Compound & Symmetry & Case & Method & Remark & Result \\
\hline
Cu at an Al site of the [$\bar{1}$11] Σ7 (321) symmetric tilt grain boundary in RuAl with the CsCl structure & - & substituting for Al 1.5 Å from the boundary plane, one solute atom per 1.00 nm² & r2SCAN & not checked against measurements & segregation energy E$_{seg}$ (zero: solute substituting in bulk RuAl, negative: bound) -0.39 eV \\
galena (PbS) & Fm$\bar{3}$m, no. 225 & C$_{\mathrm{S}}$ defect, with the pure elements as reservoirs & HSE06 & not checked against measurements & defect formation enthalpy with the Fermi energy at midgap 5.42 eV; preferred defect charge q with the electron chemical potential at mid-gap -2 e; formation energy at the VBM for charge state +4 5.19 eV; formation energy at the VBM for charge state +3 5.27 eV; formation energy at the VBM for charge state -2 6.22 eV \\
bare cubic TaN(100), distorted & - & Ga atom (bonded to 3 C, and to N of the surface) of intact adsorbed GaEt3, coverage 0.65 per nm² & PBEsol ΔSCF on r2SCAN+rVV10 geometries & not checked against measurements; the thin slab distorts; the surface is metastable, as it has a lower form; the slab is probably too thin, so it may be 0.4 eV off & ΔBE(Ga 2p3/2) + Φ(adsorbate-free surface), relative to Ga coordinated to 3 C in gaseous GaEt3 -2.28 eV \\
α-Al$_{2}$O$_{3}$ & - & Cl$_{\mathrm{O}}$-Ga$_{\mathrm{Al}}$ pair, charge +2, spin 1/2, about C1 symmetry, nucleus: Al with 6 O at 1.83 to 1.98 Å, 1.94 Å from the atom with the most spin & DD-PBE0 on HSE06 geometries & the isotropic part lacks core polarization & isotropic component of the aluminum-27 hyperfine interaction -13.7 MHz; ²⁷Al dipolar hyperfine coupling b (A$_{∥}$ = a$_{iso}$ + 2b) 0.85 MHz \\
amorphous Ga-Zn oxide (Ga:Zn = 1:1) & - & Zn atom (with a share of the trapped electrons; neighbours O at 2.05, 2.14 and 2.26 Å; nearest metal Zn at 2.42 Å; 4.21 Å from the defect) at an O vacancy holding one H (charge -1; as H on metal; the missing O was bonded to 1 Ga and 2 Zn; nearest metals Ga at 1.7 Å, Zn at 2.0 Å, Zn at 2.3 Å, Zn at 2.8 Å and Ga at 3.6 Å) & r2SCAN & not checked against measurements; a learned potential made the glass; it may ionize in a larger cell; metals trap two of the electrons; without the cell's charged background, about 0.2 eV higher per unit of positive charge; with the core hole its sign may differ & initial-state Zn 1s core-level shift (CLS) from the mean Zn binding energy in the defect-free film 0.44 eV; Zn 1s binding energy shift without final-state effects, relative to the same atom in the absence of the defect -0.17 eV \\
zircon (ZrSiO$_{4}$) & - & F$_{\mathrm{O}}$-N$_{\mathrm{O}}$ pair, charge +1, spin 1/2, about Cs symmetry, nucleus: Zr with 6 O at 2.07 to 2.25 Å, 1 N at 2.22 Å and 1 F at 2.61 Å, 2.22 Å from the atom with the most spin & HSE06 & - & quadrupole interaction constant eQV_zz/h for zirconium-91 -47.6 MHz; asymmetry parameter η 0.15; spin density integrated over the atom's Voronoi cell -0.005 electrons; local s-channel spin population (PAW-sphere projection) -0.003 electrons; spin-up minus spin-down p occupation in the atom's PAW sphere -0.001 electrons; d-projected spin magnetization within the atom's PAW sphere -0.006 electrons \\
amorphous Ga-Zn mixed oxide with a molar Ga-to-Zn ratio of 1:2 & - & Zn atom (bonded to 4 O at 1.89 to 2.02 Å) (the higher in coupling of 2 such), defect-free, quenched sample 7 & LAK on r2SCAN geometries & such values missed their lab check; a learned potential made the glass & QCC C_Q for Zn-67 26.7 MHz \\
clean W(100) surface & - & one impact of a neutral 25 eV He atom, incident along the normal, on a line that passes 0.90 Å from W at the top and 1.31 Å from W 1.5 Å below the top, slab at 0 K & RPBE on r2SCAN geometries & not checked against measurements; one trajectory, not a mean & residual energy change of the relaxed slab with the He and everything it emitted, at rest, versus the pristine slab and the isolated projectile 6.52 eV \\
amorphous Al2O3 on monolayer WSe2 & - & Al atom (bonded to 4 O at 1.71 to 1.89 Å; 1.7 Å from the defect's centre; 2.0 Å into the amorphous Al2O3 from the interface) at an O dangling bond (backed by two Al) (charge -1; 1.3 Å into the amorphous Al2O3 from the interface) in a stack & r2SCAN ΔSCF on HSE06+D3(BJ) geometries & atoms' shifts narrowly missed their lab check; one small model of the interface; the frozen core made Al's shifts 12% off in test molecules & ΔBE(Al 2p) vs. the interior mean of defect-free amorphous Al$_{2}$O$_{3}$ -0.68 eV \\
clean Cu(111) surface & - & Hf atom (bonded to 4 O, and to 2 Cu of the surface) of intact adsorbed Hf(OtBu)4, coverage 0.67 per nm² & r2SCAN+rVV10 & - & smallest bond length d(Hf–O) 1.91 Å; longest Hf–O bond 2.11 Å; bond length between adsorbate Hf and surface Cu 2.94 Å; vertical offset Δz from the highest non-H atom of the pre-adsorption surface 2.6 Å \\
surface reaction CH$_{3}$CHCHC(a) → CH$_{2}$CHCHC(a) + H(a) on the Si termination of HfSi(210) (unit cell axes b < c < a) & - & - & harmonic transition-state theory on rev-vdW-DF2 & this method missed its lab check on barriers & log10 of the rate constant of the forward reaction in s⁻¹ at 200 °C 4.4; log10 of the rate constant of the forward reaction in s⁻¹ at 300 °C 5.8; log10 of the rate constant of the forward reaction in s⁻¹ at 400 °C 6.8; log10 k$_{b}$ (s⁻¹ per site, unit coverages) at 300 °C 7.9 \\
amorphous 2:3:1 indium-gallium-zinc oxide & - & O atom (bonded to 2 In, 1 Ga and 1 Zn at 1.89 to 2.30 Å), defect-free, quenched sample 3 & r2SCAN with semicore states & such values missed their lab check; a learned potential made the glass; the sign means little, as η is near 1 & NQCC C_Q for ¹⁷O -1.65 MHz \\
wet-etch reaction in which aqueous HF$_{2}$⁻ breaks the Si-Si bond of silicon modeled as a Si(SiH$_{3}$)(OH)$_{2}$-SiH$_{3}$ cluster & - & 1 further explicit water, etchant at 1 mol/L, associative path & PBE0-D3(BJ)/SMD//B3LYP-D4 & this method missed its lab check; with so few waters the separated reactants lie too high, so the etchant seems too reactive & G$_{rel}$ of the reactant complex (RC) at 25 °C, with the infinitely separated reactants set to zero 3.4 kJ/mol; ΔG(INT1, adduct) at 25 °C relative to separated reactants 29.3 kJ/mol; free energy of the Si–Si cleavage transition state TS2 at 25 °C relative to the reactants at infinite separation 58.5 kJ/mol; free energy of intermediate 2, with the bond cleaved and a new group on the centre, relative to the isolated reactants at 25 °C 33.8 kJ/mol; relative free energy of TS3 (2 H transfers, 25 °C, isolated reactants = 0) 37.5 kJ/mol; Gibbs free energy of the product complex relative to the separated reactants at 25 °C -85.8 kJ/mol \\
amorphous 1:4:1 indium-gallium-zinc oxide & - & O atom (bonded to 1 In, 2 Ga and 1 Zn; to 1 In, 1 Ga and 1 Zn without the defect; 3.44 Å from the defect) at an O vacancy holding one H (charge -1; as H on metal; the missing O was bonded to 2 Ga; nearest metals Ga at 1.9 Å, Ga at 2.3 Å, Zn at 2.6 Å, Ga at 2.9 Å and Zn at 3.0 Å) & HSE06 on r2SCAN geometries & such values missed their lab check; a learned potential made the glass; metals trap two of the electrons, and in HSE06 such forms are almost never as stable as charge +1 & NQCC C_Q for ¹⁷O -1.90 MHz \\
reaction Cu(iPr-amd)* → Cu(CH3CH(CH2)NC(CH3)NCH(CH3)CH3)* + H* on Al-terminated θ-CuAl2(001) precovered with 16.4 H per nm² & - & 1.83 nm² cell, iPr-amd: N,N'-diisopropylacetamidinate & r2SCAN+rVV10//rev-vdW-DF2 & the same calculation in rev-vdW-DF2 missed its lab check on clean surfaces' barriers; the surface itself rearranges; the layer rearranges into a higher form than its reference, and a lower one may exist; may include a further rebuilding of the surface; any barrier to entering the layer is left out & apparent activation barrier, referenced to the gas-phase reactant -2.56 eV \\
NbAl3 & I4/mmm & D022 structure, under a constant hydrostatic tension of 2 GPa, in tension along [001], other stresses relaxed, stress and strain counted from the hydrostatic state & r2SCAN & - & bond distance r_Nb–Al (bond with the largest elongation, ε$_{tensile}$ = 12.5%) 3.085 Å; bond distance r_Nb–Al (bond with the largest elongation, ε$_{tensile}$ = 15%) 3.126 Å \\